Calculated properties

Calculations on Li2KAsI6 (R-3) with DFT (PBEsol) (remark: doubtful) yield a me* of 1.95 m₀.
With r2SCAN+D3(BJ), we obtain for C4H7N3Te2 (P2_1/c) (remark: doubtful: the cells may differ in a second way, such as a distortion that only some of them made, so their differences needn't come from the stated change) a me* of 0.37 m₀.
Calculations on Li2ZnSiSe2Te2 (C2) with DFT (PBEsol) (remark: doubtful) yield a me* of 0.27 m₀.
With r2SCAN meta-GGA, we obtain for Rb2KYF6 (Fm-3m) a me* of 0.54 m₀.
Calculations on MgHgZnTe3 (Imm2) with TPSS yield a me* of 0.08 m₀.
Calculations on Ag3AsS4 (Pmn21) (+2.25% shear strain between [100] and [010]) with r2SCAN meta-GGA (remark: doubtful: the cell may not be fully relaxed) yield a me* of 0.17 m₀.
Calculations on LaInWO6 (P312) with r2SCAN meta-GGA yield a me* of 0.84 m₀.
With vdW-DF3-opt2, we obtain for TlMgSbBr6 (P312) a me* of 0.99 m₀.
With vdW-DF2, we obtain for HfZrMo4O16 (C2) (-0.5% biaxial strain parallel to (001)) a me* of 1.68 m₀.
Calculations on La2GeBr2 (R-3m) (with the lattice vectors of La2SnBr2) with rVV10 yield a me* of 0.47 m₀.
Calculations on C2As2F12N2Te4 (P2_1/c) (under 1 GPa pressure) with MS0 (remark: doubtful) yield a me* of 2.57 m₀.
With BEEF-vdW, we obtain for RuO4 (C2/c) (-1% biaxial strain parallel to (001)) a me* of 2.92 m₀.
With HSE06 hybrid DFT, we obtain for AgScSe2 (P3m1) (on the lattice of AgAlSe2) a me* of 0.61 m₀.
With HSE06 hybrid DFT, we obtain for PbMgSe2 (Pmc2_1) a me* of 0.54 m₀.
With PBEsol+D3(BJ), we obtain for C5N4 (R3c) (under biaxial strain of +3% in the (11-20) plane, other dimensions fixed) (remark: doubtful) a me* of 4.92 m₀.
With r2SCAN+rVV10, we obtain for C2H2N2Se (Pnma) a me* of 1.60 m₀.
With TASK, we obtain for WMoS2Te2 (R3m) a me* of 0.94 m₀.
Calculations on Al5N3O3 (Pmm2) with r2SCAN meta-GGA yield a me* of 0.53 m₀.
With DFT-LDA, we obtain for InGa2AlAs4 (I-4) a me* of 0.04 m₀.
With r2SCAN+rVV10, we obtain for Ru2As2TeSe (P-1) (with the lattice vectors of Fe2As2TeSe) a me* of 0.78 m₀.
With DFT-LDA, we obtain for Au2MoO4 (Fd-3m) a me* of 1.36 m₀.
With DFT-LDA, we obtain for CdBiAsO5 (P-1) a me* of 1.12 m₀.
With AK13, we obtain for CdZn3O4 (R-3m) a me* of 0.22 m₀.
Calculations on SeS (P1) with PBEsol+D3(BJ) yield a me* of 0.85 m₀.